Computed values

1. Ti2CsBr7 (P21/m): r2SCAN+U+rVV10 volume 30.9 Å³ per atom